{"formula": "H-terminated 4H-SiC(0001) (one H per surface Si atom)", "case": "etch step (*C)SiH3 + H(g) → *C• + SiH4(g) (H• breaking the last Si-C back bond, from the Si side; once the site has reacted with 2 H2), 0.98 nm² slab model", "xc": "HSE06-D3(BJ)//r2SCAN+rVV10 with a ωB97M-V cluster correction", "remark": "not checked against measurements; on the hexagonally stacked one of this polytype's two terraces", "adsorption energy E_ads before reaction (negative = exothermic) [eV]": 0.05}
{"formula": "α-cristobalite SiO2 cut along the (101) plane and hydroxylated to 4.9 Q³ Si–OH groups per nm²", "case": "etch step (*O)3SiF + CH3F(g) → (*O)2SiF2 + *OCH3 (CH3F breaking the Si-O back bond), 1.63 nm² slab model", "xc": "rev-vdW-DF2//r2SCAN+rVV10", "remark": "not checked against measurements", "adsorption energy E_ads before reaction (negative = exothermic) [eV]": -0.42, "reaction energy from separated reactants to product [eV]": 0.30}
{"formula": "hydroxylated anatase TiO2(001) (4.7 terminal OH nm⁻²)", "case": "reaction O-Ti(NMe2)3* + H2O → O-Ti(NMe2)2(OH)* + HNMe2 (co-reactant's ligand exchange; following O-H* + Ti(NMe2)4 → O-Ti(NMe2)3* + HNMe2; the grafted Ti is bonded to one O of the surface), lateral cell area of 1.28 nm²", "xc": "RPBE//r2SCAN+rVV10", "remark": "not checked against measurements", "E_ads before reaction (negative = bound) [eV]": -0.27, "reaction energy from separated reactants to separated products [eV]": -0.74, "reaction energy for the lowest-energy site found, between separated reactants and separated products [eV]": -0.74, "ΔE_rxn from the separated reactants to the adsorbed products, prior to desorption [eV]": 0.06, "E_des of the gaseous product [eV]": -0.80}
{"formula": "Si(100)-(2×1), with one NH2 and one H on each dimer, and every NH2 on the same side of the row", "case": "reaction NH2* + aniline → NHPh* + NH3 (surface group's replacement), 1.18 nm² cell", "xc": "r2SCAN+rVV10", "remark": "not checked against measurements", "adsorption energy E_ads of the reactant (negative = exothermic) [eV]": -0.63, "reaction energy from separated reactants to separated products [eV]": -0.22, "net energy change from isolated reactants to isolated products at the most favorable site examined [eV]": -0.32, "energy of the adsorbed products relative to the separated reactants, prior to desorption [eV]": -0.59, "desorption energy E_des of the gaseous product [eV]": 0.37}
{"formula": "Ge(001)-(2×1):H", "case": "reaction Si3H8(g) + H* → SiH3* + Si2H6(g) (exchange with a surface group; the molecule's Si atom gives one of its own H atoms to the leaving group, and takes the surface's) at a surface Ge atom, lateral cell area of 2.56 nm²", "xc": "rev-vdW-DF2//r2SCAN+rVV10", "remark": "not checked against measurements", "E_ads before reaction (negative = bound) [eV]": -0.43, "reaction energy from separated reactants to separated products [eV]": -0.38, "ΔE_rxn from the separated reactants to the adsorbed products, prior to desorption [eV]": -0.64, "E_des of the gaseous product [eV]": 0.27}
{"formula": "β-Si3N4(0001) with 6.0 × 10¹⁴ NH2/cm² and 6.0 × 10¹⁴ NH/cm²", "case": "etch step (*N)2(*NH)Si(OH) + HF(g) → (*N)2(*NH)SiF + H2O(g) (HF replacing OH), 1.50 nm² slab model", "xc": "RPBE//r2SCAN+rVV10", "remark": "not checked against measurements", "adsorption energy E_ads before reaction (negative = exothermic) [eV]": -0.44, "reaction energy from separated reactants to separated products [eV]": -0.38, "ΔE (separated reactants → adsorbed products) [eV]": -0.46, "desorption energy of the gas-phase product [eV]": 0.07}
{"formula": "bixbyite In2O3(111) with a bridging hydroxyl coverage of 3.4 OH/nm²", "case": "reaction O-GaMe2* + H2O → O-GaMe(OH)* + CH4 (co-reactant's ligand exchange; following O-H* + GaMe3 → O-GaMe2* + CH4; the grafted Ga is bonded to one O and one OH of the surface), lateral cell area of 1.78 nm²", "xc": "rev-vdW-DF2//r2SCAN+rVV10", "remark": "not checked against measurements", "E_ads before reaction (negative = bound) [eV]": -0.95, "reaction energy from separated reactants to separated products [eV]": -0.19, "reaction energy for the lowest-energy site found, between separated reactants and separated products [eV]": -1.08, "ΔE_rxn from the separated reactants to the adsorbed products, prior to desorption [eV]": -0.33, "E_des of the gaseous product [eV]": 0.14}
{"formula": "clean Si(001)-2×1", "case": "reaction SiH4(g) → SiH3* + H* (dissociative adsorption) at the two atoms of one dimer (bare Ge and bare Ge), 2.36 nm² cell", "xc": "r2SCAN+rVV10", "remark": "not checked against measurements", "E_ads before reaction (negative = bound) [eV]": -0.41, "reaction energy relative to the separated reactants [eV]": -1.64}
{"formula": "clean (-111)-oriented slab of monoclinic HfO2", "case": "etch step CH3Cl(g) → CH3 (on 1 O) + Cl (on 1 Hf) (CH3Cl breaking its C-Cl bond), A = 1.31 nm² per surface cell", "xc": "r2SCAN+rVV10", "remark": "not checked against measurements", "E_ads before reaction (negative = bound) [eV]": -0.82, "reaction energy from the separated reactants to the product [eV]": -1.92}
{"formula": "OH-terminated α-Al2O3(0001) with a bridging-OH coverage of 15.3 per nm²", "case": "reaction O-MoF5* + H2O → O-MoF4(OH)* + HF (co-reactant's ligand exchange; following O-H* + MoF6 → O-MoF5* + HF; the grafted Mo is bonded to one O of the surface), lateral cell area of 1.37 nm²", "xc": "HSE06-D3(BJ)//r2SCAN+rVV10", "remark": "not checked against measurements", "E_ads before reaction (negative = bound) [eV]": -0.67, "reaction energy for the lowest-energy site found, between separated reactants and separated products [eV]": 0.10, "ΔE_rxn from the separated reactants to the adsorbed products, prior to desorption [eV]": -0.60}
{"formula": "GaN(0001) with co-adsorbed H on surrounding sites", "case": "reaction SiH2(g) + NH2* → NH(SiH3)* (insertion in a surface bond) at a surface Ga atom, H coverage of 3/4 monolayer, adjacent Ga-H group, surface supercell of 1.05 nm²", "xc": "rev-vdW-DF2//r2SCAN+rVV10", "remark": "not checked against measurements; a structure isn't fully relaxed; the surface rearranged as it relaxed", "E_ads before reaction (negative = bound) [eV]": -3.68, "reaction energy relative to the separated reactants [eV]": -3.03}
{"formula": "clean Cu(111) slab", "case": "etch step CHF3(g) → CHF2 (on 1 Cu) + F (on 3 Cu) (CHF3 breaking its C-F bond), A = 0.88 nm² per surface cell", "xc": "rev-vdW-DF2//r2SCAN+rVV10", "remark": "not checked against measurements", "E_ads before reaction (negative = bound) [eV]": -0.13, "reaction energy from the separated reactants to the product [eV]": 0.46}
{"formula": "AlN(10-10) with full NH2 coverage of the surface Al sites and full H coverage of the surface N sites (one per site)", "case": "reaction N-AlMe(OiPr)* + H → N-Al(OiPr)(CH2)* + H2 (hydrogen abstraction by a radical; following N-H* + AlMe2(OiPr) → N-AlMe(OiPr)* + CH4; the grafted Al is bonded to one N and one NH2 of the surface), lateral cell area of 0.93 nm²", "xc": "r2SCAN+rVV10", "remark": "not checked against measurements", "E_ads before reaction (negative = bound) [eV]": -0.29, "reaction energy from separated reactants to separated products [eV]": -0.32, "ΔE_rxn from the separated reactants to the adsorbed products, prior to desorption [eV]": -0.37, "E_des of the gaseous product [eV]": 0.05}